Simulation summary

| Compound | Case | Functional | Result |
|---|---|---|---|
| otherwise H-covered Si(001)-2×1 with unrebonded SB steps | reaction SiH2Cl* + H* → SiH2* + HCl(g) (elimination from an adsorbed fragment; the group's Cl leaves with the other site's H) at two neighbouring atoms of a step's edge (Si-SiH2Cl and Si-H), 4.73 nm² cell | r²SCAN+rVV10 | change in activation barrier due to zero-point energy -0.09 eV |
| α-cristobalite SiO₂(101) with 2.4 -OSi(CH3)3 nm⁻² and 2.4 OH nm⁻² | etch step (*O)Si(CH3)3 + H2O(g) → *OH + Si(CH3)3(OH)(g) (H2O breaking the last Si-O back bond), surface unit cell of 1.63 nm² | r²SCAN+rVV10 | zero-point correction to the activation barrier from the adsorbed state -0.01 eV; change in zero-point energy from the separated reactants to the transition state 0.10 eV; zero-point energy contribution to the adsorption energy prior to reaction 0.11 eV; ZPVE correction to ΔE_rxn (separated products relative to separated reactants) 0.00 eV |